Simulation summary

With hybrid DFT (HSE06), we obtain for Sn at the As position (Sn_As) in gallium(III) arsenide (charge 0, spin 1/2, about C1 symmetry, nucleus: As with 4 Ga at 2.44 to 2.46 Å, 4.06 Å from the atom with the most spin) (remark: probably depends on the cell's size; sensitive to the k-mesh; the isotropic part lacks core polarization; in a test radical the isotropic part was over 25% off the all-electron value) a smallest-magnitude principal value of the ⁷⁵As hyperfine tensor of -7.22 MHz, a ⁷⁵As A-tensor principal value (second largest in magnitude) of -9.65 MHz and a ⁷⁵As A-tensor principal value A_3 (ordered by increasing magnitude) of 48.9 MHz.